polar o-HfO2 with 6.25% of the cations replaced by Sm and 1.56% of the O sites left vacant as compensation, mechanically free, single Hf30Sm2O63 SQS, monodomain, long axis as 1, polarization as 3, sign of P taken from the fluorite reference
functional: r²SCAN+rVV10
clamped-ion piezoelectric constant e33: 0.58 C/m²
internal-strain part of the piezoelectric constant e33: -2.05 C/m²
clamped-ion elastic constant C33: 440 GPa

pristine TiN(100), bis(ethylbenzene)molybdenum adsorbed on a full inhibitor layer of ethanol (bound by EtOH → C2H5O* + ½ H2; 6.7 per nm²), less one molecule per cell,, at a gas pressure of 10 Pa, in a 1.78 nm² simulation cell
functional: transition-state theory on optB88-vdW//r²SCAN+rVV10
remark: not checked against measurements; with estimated vibrations
log10 of the equilibrium fractional coverage by the intact molecule, ignoring reactions (250 °C): -5.0

a-InGaZnO4 (low density, 5.24 g/cc), Zn atom (bonded to 4 O at 1.95 to 2.08 Å), defect-free, melt-quenched sample 1
functional: HSE06 on r²SCAN geometries
remark: such values missed their lab check; a learned potential made the glass
quadrupole coupling C_Q of ⁶⁷Zn: -20.4 MHz

OH-terminated SiO2(101) (α-cristobalite, single silanols, 4.9 OH nm⁻²), etch step (*O)2SiF2 + H2S(g) → (*O)SiF2(SH) + *OH (H2S breaking the Si-O back bond; once the site has reacted with 1 HF), in-plane cell area of 1.63 nm²
functional: r²SCAN+rVV10
remark: not checked against measurements
adsorption energy before reaction (negative if bound): -0.49 eV
reaction energy (from the separated reactants to the product): 0.41 eV
reaction energy (from the separated reactants to the product, at the best site found): 0.29 eV

clean InP(001)-2×4 with mixed dimers, neutral C atom on P's site, 2.77 nm² cell
functional: r²SCAN+rVV10
remark: this method missed its lab check; a carrier lies partly on the slab's underside; includes a rearrangement of the surface
segregation energy from the seventh atomic layer to the top atomic layer (negative if favourable): 0.39 eV

CH3C-covered Si-terminated (10-11) surface of hexagonal MoSi2, A = 1.07 nm²
functional: rev-vdW-DF2
remark: the surface itself rearranges
work function (10.3 per nm²): 3.60 eV
mean Bader charge per adsorbate (10.3 per nm²): -1.63 e

bare Mo(110) versus bare amorphous HfO2, initial uptake of MoO2Cl2 with no inhibitor, precursor partial pressure 10 Pa
functional: transition-state theory on optB88-vdW//r²SCAN+rVV10 (no better than guessing on published processes)
remark: r2SCAN+rVV10 missed its lab check on sticking probabilities; first steps on ideal surfaces, not a film's selectivity; one patch of a glass that a learned potential made; this approach missed its lab check on selectivity; uptake on Mo(110) may be too high; uptake on bare HfO2 may be too high
log10 of the uptake rate on Mo(110) over that on bare HfO2 (250 °C): 0.0
log10 of the uptake rate on Mo(110) over that on bare HfO2 (400 °C): 0.0

amorphous Ga2O3 (a-Ga2O3), Ga atom (bonded to 5 O; 3.41 Å from the defect) at interstitial H (charge -1; as H on metal; nearest metals Ga at 1.5 Å, Ga at 2.9 Å, Ga at 2.9 Å, Ga at 3.0 Å and Ga at 3.3 Å)
functional: r2SCAN
remark: not checked against measurements; a learned potential made the glass; usually not the lowest form at this charge; without the cell's charged background, about 0.2 eV higher per unit of positive charge; with the core hole its sign may differ
initial-state Ga 1s binding-energy shift (relative to its element's mean in the defect-free film): -0.21 eV
initial-state Ga 1s binding-energy shift (relative to the same atom without the defect): 0.03 eV

Si2Ti [Fddd], S interstitial migration, stable configuration: substitutional S on the Si sublattice plus the ejected Si atom
functional: r2SCAN
remark: not checked against measurements
migration barrier for diffusion in three dimensions (without zero-point energy): 1.27 eV
migration barrier for diffusion in three dimensions (with zero-point energy): 1.26 eV

Hf0.5Zr0.5O2 in the monoclinic P21/c structure, Mg content 3.12% of cation sites, oxygen-vacancy content 1.56% compensating and 3.12% uncompensated, per oxygen site, fully relaxed Zr16Hf15MgO61 supercell, one special quasi-random structure
functional: r²SCAN+rVV10
remark: not checked against measurements
mean static permittivity (at fixed strain): 18.6
mean optical permittivity: 5.17
lowest principal static permittivity (at fixed strain): 15.3
middle principal static permittivity (at fixed strain): 19.3
highest principal static permittivity (at fixed strain): 21.3

isolated neutral In–Au atom pair, lowest-energy state found, separate α and β spatial orbitals
functional: scalar-relativistic ωB97M-V
remark: unlike r2SCAN's
net number of unpaired spins (0.6 Å apart): 2

reaction SiCl* + H* → HCl* + Si* on Co/Si-terminated CoSi(100) precovered with 16.2 Si per nm², A = 1.17 nm²
functional: RPBE//rev-vdW-DF2
remark: not checked against measurements; the surface itself rearranges; the layer rearranges into a lower form than its reference; an adsorbed state may be short-lived; the layer is metastable
reaction energy (each species adsorbed separately): 1.43 eV